DFT results

According to PBE, Zn₃SSeTe in P3m1, no. 156 has a stiffness matrix element C13 of 30.77 GPa, a stiffness matrix element C33 of 104.6 GPa, a stiffness matrix element C44 of 22.69 GPa, an isotropic Poisson ratio (VRH) of 0.291, a longitudinal wave velocity of the polycrystalline aggregate of 4.238 km s⁻¹ and a transverse wave speed c_T in a polycrystalline solid of 2.301 km s⁻¹. According to MACE-MPA-0 (machine-learned potential), ScCoSi (scandium cobalt silicide) in Pnma, no. 62 (under uniaxial strain of -1.5% in the [100] direction) has a cell volume per atom of 14.5 Å³/atom. At the PBEsol level, Nb₂O₅ (niobium oxide) in I4/mmm, no. 139 shows an enthalpy of formation of -2.62 eV/atom. In the lab, Nb2O5 (high-temperature form, P2/m) shows a formation enthalpy of -454 kcal/mol, or -2.812 eV/atom (298 K). At the B3LYP level, B₂NP in P3m1, no. 156 shows a calculated band gap of 1.93 eV.